Relaxed structures from a DFT study of interstitial Li at the As core of the 90° Shockley partial in BAs (F-43m)

They can include metastable forms and reference structures, such as a clean host or a free molecule. Learned potentials proposed many of the starting structures, and made any amorphous part.

The defect in the dipole's cell (As288B288Li, charge -2, net moment 1 μB), relaxed in r2SCAN:
577
Lattice="16.5858 -16.6472 0.0114 18.557 16.6472 -0.0169 0 0 13.5337" pbc="T T T"
As 17.345 -14.209 0.026
B 19.251 -13.495 0.024
As 13.296 -11.444 0.013
As 19.158 -11.424 0.015
B 15.247 -10.737 0.015
B 21.072 -10.701 0.009
As 9.273 -8.703 0.01
As 15.206 -8.659 0.012
As 21.041 -8.649 0.006
B 17.163 -7.965 0.011
As 17.181 -5.89 0.011
B 24.918 -5.275 0.005
B 7.258 -5.176 0.007
B 13.26 -5.185 0.006
B 19.143 -5.197 0.008
As 24.951 -3.238 0.009
As 30.659 -3.23 0.015
As 7.195 -3.082 0.001
As 13.339 -3.096 0.008
As 19.223 -3.125 0.009
B 26.881 -2.654 0.032
B 3.225 -2.431 0.025
B 15.352 -2.42 0.009
B 21.188 -2.434 0.004
As 21.349 -0.358 0.006
As 32.364 -0.39 0.003
As 15.565 -0.344 0.023
B 17.546 0.348 0.008
B 30.42 0.261 0.011
B 1.021 0.351 0.044
As 17.777 2.421 0.01
As 23.649 2.386 0.008
As 30.099 2.398 0.012
As 6.495 2.49 0.005
As 12.059 2.554 0.021
B 25.703 3.042 0.021
B 19.762 3.119 0.009
B 32.012 3.137 0.002
B 13.994 3.177 0.007
As 25.804 5.138 0.011
As 14.072 5.227 0.004
As 19.876 5.194 0.006
B 27.814 5.81 0.001
B 16.015 5.902 0.003
B 21.857 5.88 0.008
As 16.052 7.962 0.003
As 21.898 7.963 0.004
B 12.195 8.638 0.002
B 17.993 8.659 0.001
B 23.869 8.654 0.005
As 12.19 10.675 0.009
As 17.98 10.729 0.001
As 23.859 10.749 0
B 14.115 11.371 0.002
B 19.918 11.431 0.001
As 19.849 13.506 0.004
B 15.958 14.171 0
As 26.929 -0.668 0.082
As 3.011 -0.339 0.072
B 6.749 0.393 0.077
B 11.601 0.569 0.296
B 9.95 0.565 0.992
As 9.325 2.542 1.524
B 10.28 -5.134 1.647
As 10.305 -3.013 1.588
B 7.364 5.974 1.64
As 14.434 -14.227 1.721
B 16.352 -13.503 1.718
As 16.243 -11.431 1.709
As 22.044 -11.393 1.691
B 12.257 -10.797 1.705
B 18.177 -10.73 1.706
As 12.235 -8.684 1.696
As 18.14 -8.659 1.702
As 23.934 -8.642 1.673
B 8.286 -7.977 1.704
B 14.211 -7.976 1.705
B 20.08 -7.96 1.699
B 25.876 -7.994 1.688
As 25.877 -5.964 1.693
As 14.228 -5.881 1.705
As 20.095 -5.895 1.699
As 8.291 -5.849 1.693
B 27.811 -5.308 1.72
B 16.211 -5.198 1.705
B 22.043 -5.215 1.692
As 27.812 -3.278 1.735
As 4.251 -3.104 1.718
As 16.291 -3.117 1.709
As 22.109 -3.149 1.694
B 24.059 -2.491 1.698
B 29.71 -2.536 1.697
B 6.206 -2.367 1.729
B 12.385 -2.359 1.682
B 18.278 -2.427 1.704
As 29.476 -0.495 1.687
As 18.45 -0.351 1.712
As 24.177 -0.405 1.686
B 20.429 0.343 1.701
B 33.263 0.335 1.7
B 14.687 0.361 1.726
As 26.686 2.277 1.71
As 14.89 2.438 1.701
As 20.704 2.414 1.707
As 3.649 2.455 1.709
B 28.9 2.963 1.693
B 16.85 3.124 1.703
B 22.727 3.092 1.715
B 5.523 3.198 1.688
B 11.175 3.308 1.682
As 28.824 5.096 1.69
As 16.957 5.196 1.696
As 22.832 5.176 1.704
As 11.202 5.312 1.688
B 24.837 5.841 1.712
B 13.14 5.936 1.692
B 18.917 5.892 1.697
As 13.16 7.972 1.694
As 18.961 7.967 1.695
As 24.867 7.955 1.7
B 15.092 8.654 1.695
B 20.92 8.664 1.695
As 15.08 10.706 1.696
As 20.912 10.746 1.694
B 17 11.418 1.693
B 22.866 11.455 1.694
As 16.933 13.486 1.693
B 18.844 14.197 1.694
As 18.642 16.288 1.702
As 12.724 -0.287 1.766
B 26.16 0.219 1.776
B 3.982 0.375 1.773
As 6.045 -0.266 1.869
As 9.845 -0.24 3.026
B 8.35 3.282 3.247
B 9.406 -2.303 3.289
As 8.331 5.305 3.31
As 17.345 -14.207 3.411
B 19.251 -13.491 3.409
As 13.289 -11.457 3.397
As 19.157 -11.424 3.398
B 15.241 -10.746 3.398
B 21.075 -10.716 3.39
As 9.277 -8.698 3.393
As 15.205 -8.665 3.395
As 21.041 -8.659 3.388
B 11.248 -7.965 3.384
B 17.162 -7.97 3.394
B 22.972 -7.972 3.373
As 17.182 -5.894 3.394
As 22.977 -5.931 3.382
As 11.256 -5.844 3.367
B 24.917 -5.299 3.38
B 13.251 -5.167 3.397
B 19.142 -5.201 3.391
B 7.311 -5.117 3.395
As 24.936 -3.275 3.383
As 30.649 -3.201 3.396
As 13.307 -3.07 3.407
As 19.223 -3.129 3.392
As 7.302 -2.978 3.391
B 26.849 -2.603 3.436
B 3.207 -2.433 3.402
B 15.336 -2.412 3.406
B 21.186 -2.443 3.389
As 21.342 -0.368 3.389
As 32.353 -0.376 3.389
As 2.986 -0.341 3.419
As 15.537 -0.337 3.446
B 17.537 0.35 3.422
B 23.299 0.289 3.383
B 30.38 0.291 3.359
B 1.012 0.353 3.402
B 11.786 0.393 3.441
As 17.777 2.423 3.398
As 23.693 2.352 3.41
As 29.995 2.356 3.382
As 12.021 2.482 3.37
As 6.473 2.559 3.394
B 25.804 2.985 3.442
B 13.968 3.14 3.389
B 19.763 3.12 3.396
B 31.941 3.114 3.381
As 25.835 5.111 3.41
As 14.059 5.206 3.383
As 19.879 5.197 3.39
B 27.835 5.82 3.389
B 16.007 5.889 3.387
B 21.863 5.887 3.39
B 10.25 5.975 3.371
As 10.253 8 3.379
As 16.046 7.953 3.384
As 21.907 7.975 3.386
B 12.197 8.644 3.386
B 17.988 8.655 3.385
B 23.885 8.675 3.386
As 12.192 10.677 3.393
As 17.976 10.726 3.384
As 23.887 10.784 3.382
B 14.11 11.389 3.388
B 19.912 11.428 3.384
As 19.839 13.503 3.384
B 15.956 14.182 3.383
As 26.621 -0.595 3.604
B 6.932 0.564 3.694
B 8.574 0.559 4.401
As 9.189 2.525 4.925
As 10.292 -3.013 5.039
As 24.275 -0.532 4.973
B 7.372 5.962 5.027
As 14.407 -14.228 5.1
B 16.335 -13.51 5.1
As 16.237 -11.436 5.094
As 22.041 -11.385 5.09
B 12.28 -10.761 5.087
B 18.173 -10.735 5.091
As 12.251 -8.666 5.078
As 18.136 -8.664 5.087
As 23.938 -8.644 5.061
B 8.287 -7.979 5.086
B 14.22 -7.967 5.085
B 20.076 -7.967 5.081
B 25.875 -7.977 5.079
As 8.291 -5.855 5.083
As 14.237 -5.879 5.083
As 20.091 -5.905 5.082
As 25.876 -5.946 5.084
B 27.816 -5.302 5.094
B 16.218 -5.197 5.085
B 22.035 -5.229 5.075
B 10.274 -5.134 5.065
As 27.807 -3.272 5.107
As 22.096 -3.176 5.077
As 4.231 -3.121 5.085
As 16.304 -3.12 5.088
B 24.037 -2.55 5.069
B 29.676 -2.505 5.078
B 6.165 -2.371 5.082
B 12.336 -2.353 5.12
B 18.291 -2.427 5.086
As 18.482 -0.352 5.097
As 29.527 -0.41 5.059
B 20.457 0.343 5.085
B 33.274 0.338 5.083
B 3.859 0.371 5.123
B 14.566 0.368 5.149
As 26.983 2.325 5.113
As 14.873 2.437 5.091
As 20.714 2.415 5.083
As 3.644 2.461 5.091
B 16.842 3.12 5.085
B 22.735 3.094 5.081
B 28.958 3.067 5.085
B 5.526 3.217 5.091
B 11.125 3.18 5.057
As 11.173 5.241 5.059
As 16.953 5.194 5.079
As 22.837 5.177 5.079
As 28.878 5.154 5.078
B 24.84 5.848 5.082
B 13.119 5.901 5.073
B 18.915 5.89 5.078
As 13.148 7.95 5.074
As 18.96 7.965 5.076
As 24.868 7.957 5.075
B 15.086 8.64 5.073
B 20.918 8.661 5.076
As 15.078 10.696 5.071
As 20.907 10.741 5.074
B 16.999 11.417 5.074
B 22.858 11.445 5.072
As 16.935 13.488 5.073
B 18.85 14.199 5.078
As 18.665 16.293 5.086
As 5.808 -0.287 5.172
As 12.49 -0.262 5.243
B 27.55 0.284 5.179
As 8.68 -0.268 6.404
As 11.271 -5.866 6.75
B 9.138 -2.333 6.663
As 21.415 -0.368 6.749
B 23.44 0.298 6.731
As 23.728 2.365 6.743
B 8.348 3.261 6.659
As 8.323 5.29 6.714
B 10.248 5.955 6.748
As 17.339 -14.208 6.796
B 19.248 -13.494 6.793
As 13.285 -11.457 6.784
As 19.157 -11.423 6.784
B 15.237 -10.745 6.786
B 21.072 -10.699 6.777
As 9.28 -8.695 6.78
As 15.203 -8.663 6.78
As 21.043 -8.645 6.774
B 11.253 -7.975 6.767
B 17.162 -7.967 6.78
B 22.978 -7.957 6.757
As 17.182 -5.891 6.78
As 22.99 -5.91 6.766
B 24.932 -5.256 6.778
B 7.259 -5.176 6.774
B 13.262 -5.182 6.775
B 19.146 -5.199 6.776
As 24.97 -3.211 6.78
As 30.652 -3.216 6.76
As 7.195 -3.082 6.769
As 13.341 -3.094 6.776
As 19.231 -3.125 6.779
B 26.908 -2.595 6.812
B 3.225 -2.429 6.792
B 15.354 -2.419 6.778
B 21.202 -2.439 6.771
As 32.362 -0.38 6.771
As 3.012 -0.337 6.839
As 15.567 -0.344 6.792
B 17.55 0.348 6.778
B 30.404 0.278 6.763
B 1.024 0.353 6.812
B 6.75 0.394 6.844
As 29.992 2.35 6.786
As 17.778 2.421 6.775
As 6.496 2.49 6.772
As 12.058 2.554 6.789
B 25.813 3.004 6.762
B 19.764 3.118 6.77
B 31.935 3.112 6.781
B 13.992 3.177 6.774
As 25.838 5.122 6.759
As 14.071 5.227 6.769
As 19.877 5.194 6.769
B 27.836 5.826 6.766
B 16.014 5.903 6.768
B 21.859 5.88 6.767
As 10.251 7.988 6.754
As 16.051 7.962 6.766
As 21.899 7.964 6.766
B 12.195 8.636 6.764
B 17.992 8.661 6.766
B 23.87 8.656 6.765
As 12.191 10.671 6.769
As 17.98 10.73 6.766
As 23.859 10.75 6.764
B 14.111 11.378 6.755
B 19.918 11.433 6.767
As 19.849 13.507 6.77
B 15.955 14.177 6.761
As 27.133 -0.587 6.975
B 11.599 0.569 7.064
B 9.949 0.565 7.759
As 9.325 2.542 8.291
As 23.935 -8.638 8.443
B 10.28 -5.133 8.415
As 10.305 -3.013 8.356
B 12.385 -2.359 8.449
As 29.493 -0.544 8.41
B 22.743 3.088 8.441
B 11.174 3.308 8.449
B 7.365 5.977 8.408
As 14.41 -14.231 8.484
B 16.337 -13.507 8.485
As 16.238 -11.435 8.477
As 22.045 -11.391 8.459
B 12.249 -10.801 8.475
B 18.174 -10.73 8.474
As 12.233 -8.687 8.465
As 18.14 -8.658 8.47
B 8.287 -7.976 8.47
B 14.209 -7.978 8.473
B 20.082 -7.955 8.467
B 25.875 -7.987 8.459
As 25.878 -5.954 8.468
As 14.229 -5.882 8.473
As 20.103 -5.89 8.467
As 8.291 -5.848 8.461
B 27.819 -5.328 8.481
B 16.212 -5.197 8.472
B 22.053 -5.203 8.461
As 27.826 -3.311 8.499
As 4.251 -3.105 8.484
As 16.295 -3.117 8.476
As 22.131 -3.135 8.466
B 29.72 -2.575 8.46
B 24.086 -2.47 8.471
B 6.206 -2.367 8.496
B 18.286 -2.426 8.47
As 18.474 -0.352 8.469
As 24.271 -0.396 8.469
As 12.724 -0.286 8.533
B 20.472 0.342 8.452
B 33.264 0.333 8.463
B 3.982 0.376 8.54
B 14.686 0.362 8.492
As 26.716 2.298 8.49
As 14.89 2.439 8.467
As 20.718 2.413 8.453
As 3.651 2.455 8.475
B 28.86 2.944 8.474
B 16.85 3.125 8.466
B 5.524 3.199 8.455
As 28.822 5.088 8.462
As 16.956 5.197 8.461
As 22.838 5.174 8.451
As 11.202 5.312 8.454
B 24.84 5.845 8.454
B 13.14 5.935 8.457
B 18.918 5.892 8.46
As 13.16 7.97 8.458
As 18.961 7.967 8.459
As 24.868 7.956 8.453
B 15.092 8.653 8.456
B 20.92 8.664 8.458
As 15.08 10.705 8.453
As 20.911 10.746 8.459
B 17 11.417 8.456
B 22.866 11.455 8.459
As 16.932 13.484 8.454
B 18.843 14.197 8.458
As 18.642 16.289 8.467
As 6.045 -0.267 8.636
B 26.228 0.259 8.55
As 9.845 -0.24 9.793
B 8.351 3.281 10.014
B 22.979 -7.957 10.141
As 11.255 -5.847 10.135
B 9.405 -2.303 10.056
As 32.347 -0.388 10.145
B 30.368 0.247 10.136
B 23.339 0.321 10.145
As 12.021 2.481 10.136
B 19.768 3.118 10.149
As 14.059 5.207 10.15
As 19.88 5.196 10.15
As 8.331 5.304 10.076
B 21.864 5.884 10.146
B 10.25 5.974 10.138
As 10.253 7.998 10.146
As 16.046 7.955 10.15
As 21.907 7.973 10.147
B 23.884 8.673 10.147
As 17.975 10.725 10.149
As 23.886 10.783 10.146
B 14.117 11.37 10.149
B 19.912 11.427 10.15
As 19.838 13.501 10.149
B 15.96 14.173 10.148
As 17.347 -14.207 10.172
B 19.253 -13.489 10.173
As 13.274 -11.475 10.165
As 19.159 -11.421 10.164
B 15.232 -10.754 10.167
B 21.078 -10.71 10.157
As 9.273 -8.703 10.162
As 15.201 -8.671 10.162
As 21.048 -8.65 10.155
B 11.242 -7.971 10.151
B 17.161 -7.971 10.161
As 17.183 -5.894 10.16
As 22.993 -5.907 10.151
B 24.933 -5.253 10.157
B 13.249 -5.169 10.164
B 19.146 -5.196 10.158
B 7.31 -5.117 10.162
As 24.985 -3.204 10.163
As 30.663 -3.231 10.162
As 13.307 -3.071 10.173
As 19.232 -3.124 10.159
As 7.301 -2.979 10.158
B 26.91 -2.572 10.182
B 3.206 -2.435 10.168
B 15.336 -2.412 10.171
B 21.198 -2.431 10.154
As 27.115 -0.538 10.233
As 21.371 -0.357 10.151
As 2.985 -0.342 10.185
As 15.542 -0.337 10.207
B 17.545 0.35 10.178
B 1.012 0.352 10.167
B 11.786 0.393 10.208
As 29.962 2.307 10.154
As 17.781 2.423 10.158
As 23.664 2.386 10.154
As 6.473 2.559 10.161
B 25.722 3.048 10.156
B 13.969 3.141 10.155
B 31.917 3.093 10.155
As 25.809 5.141 10.16
B 27.817 5.811 10.15
B 16.007 5.89 10.152
B 12.199 8.635 10.152
B 17.988 8.654 10.151
As 12.197 10.664 10.159
B 6.932 0.563 10.461
B 8.574 0.558 11.168
As 9.189 2.524 11.692
As 12.233 -8.689 11.844
As 23.938 -8.645 11.827
B 20.081 -7.958 11.847
B 25.874 -7.979 11.843
As 8.289 -5.856 11.85
As 14.231 -5.887 11.849
As 20.099 -5.892 11.848
As 25.876 -5.948 11.848
B 22.047 -5.205 11.843
B 10.273 -5.136 11.831
As 22.12 -3.14 11.846
As 10.292 -3.013 11.806
B 24.073 -2.478 11.849
B 6.164 -2.372 11.848
B 18.288 -2.427 11.849
As 29.522 -0.526 11.827
As 24.223 -0.404 11.842
B 20.449 0.347 11.843
B 33.27 0.329 11.846
As 20.701 2.419 11.847
B 16.846 3.12 11.849
B 22.709 3.107 11.845
B 11.126 3.179 11.824
As 28.819 5.088 11.843
As 11.174 5.239 11.825
As 16.955 5.195 11.845
As 22.825 5.186 11.845
B 13.119 5.901 11.841
B 18.918 5.888 11.844
B 24.825 5.86 11.849
B 7.372 5.961 11.793
As 13.148 7.95 11.843
As 18.96 7.963 11.842
As 24.861 7.963 11.843
B 15.087 8.638 11.843
B 20.919 8.657 11.842
As 15.079 10.693 11.843
As 20.907 10.738 11.84
B 17 11.413 11.842
B 22.858 11.442 11.839
As 16.936 13.484 11.842
B 18.85 14.196 11.845
As 14.426 -14.234 11.851
B 16.347 -13.509 11.861
As 16.241 -11.435 11.857
As 22.041 -11.385 11.856
B 12.251 -10.802 11.852
B 18.176 -10.731 11.856
As 18.14 -8.659 11.853
B 8.283 -7.981 11.852
B 14.21 -7.981 11.851
B 27.819 -5.317 11.859
B 16.214 -5.201 11.851
As 27.824 -3.296 11.864
As 4.231 -3.123 11.851
As 16.301 -3.122 11.852
B 29.722 -2.562 11.859
B 12.335 -2.354 11.886
As 18.478 -0.351 11.855
As 5.807 -0.288 11.939
B 26.182 0.194 11.893
B 3.858 0.37 11.89
B 14.568 0.368 11.912
As 26.649 2.286 11.861
As 14.875 2.437 11.856
As 3.645 2.461 11.856
B 28.89 2.953 11.851
B 5.526 3.217 11.857
As 18.663 16.29 11.85
As 12.491 -0.262 12.008
As 8.68 -0.268 13.171
B 9.138 -2.333 13.43
Li 28.305 1.069 13.409
B 8.347 3.261 13.425
B 11.247 -7.983 13.532
B 22.973 -7.963 13.521
As 11.268 -5.87 13.515
As 22.982 -5.92 13.531
B 23.316 0.32 13.523
As 8.323 5.289 13.48
B 10.249 5.953 13.513
As 10.252 7.985 13.518
